DFT results

TiAu4 (Pnma), -0.75% biaxial strain in the (001) plane by HSE -> calculated E_gap 0.00 eV